Simulation summary

Formula	Space group	Theory	Calculated direct band gap [eV]	Calculated SOC-corrected band gap [eV]	Density [g cm⁻³]	Formation energy with respect to competing phases [meV per atom]
ordered GeTe0.8Se0.2	No. 139	HSE06+D3	0.17	0.00	6.52	42